DFT results

Crystal & Case & Method & Remark & Result \\
\hline
rhombohedral HfO$_{2}$ (111) slab model (space group R3, No. 146, 5 cation layers, no substrate) & Miller indices referred to the 5.1 × 5.1 × 5.1 Å cell, 1 HF per face per 44 Å² surface cell, face labels follow the polarization of the film as cut & r2SCAN+rVV10 & not checked against measurements; the film left that phase as it relaxed, and what it became depends on the search; sensitive to the arrangement of H; the k-mesh can miss a band edge & ionisation energy E$_{I}$ on the P+ side 7.67 eV; VBM depth below the vacuum level of the negative polar face 7.67 eV; E$_{vac}$ − E$_{CBM}$ at the positive polar face 2.63 eV; electron affinity E$_{vac}$ − E$_{C}$ on the side with negative bound polarization charge 2.63 eV; calculated band gap (counting any surface states) 5.0 eV \\
amorphous SiO2 with 4.1 OH per nm² & reaction O-Si(OMe)3* + H2O → O-Si(OH)(OMe)2* + MeOH (co-reactant's ligand exchange; following O-H* + Si(OMe)4 → O-Si(OMe)3* + MeOH; the grafted Si is bonded to one O of the surface), 1.45 nm² cell & transition-state theory on HSE06-D3(BJ)//r2SCAN+rVV10 & r2SCAN+rVV10 missed its lab check on barriers; a higher saddle may lie on the way; one patch of a glass that a learned potential made & log10 of the number of barrier crossings per second per free site from the gas at 1 Torr, 100 °C -7.3; log10 of the number of barrier crossings per second per free site from the gas at 1 Torr, 200 °C -5.6; log10 of the number of barrier crossings per second per free site from the gas at 1 Torr, 300 °C -4.5; log10 of the number of barrier crossings per second per free site from the gas at 1 Torr, 400 °C -3.7; log10 of the rate coefficient in s⁻¹ for crossing the barrier out of the adsorbed state at 100 °C -2.5; log10 of the rate coefficient in s⁻¹ for crossing the barrier out of the adsorbed state at 200 °C 0.3 \\
hydroxylated (0001) surface of α-Al$_{2}$O$_{3}$ at a bridging OH coverage of 15.3 nm⁻² & band of the O-H stretch of OH bonded to two Al (the lower in wavenumber of 2 such; one mode per cell) at the reacting site before the step Ru(chd)(CO)3 → Ru(chd)(CO)2* + CO (chd = 1,3-cyclohexadiene), slab model with a cell area of 1.4 nm² & rev-vdW-DF2 & such values missed their lab check in r2SCAN+rVV10 & harmonic vibrational wavenumber ν̃ 3672 cm⁻¹ \\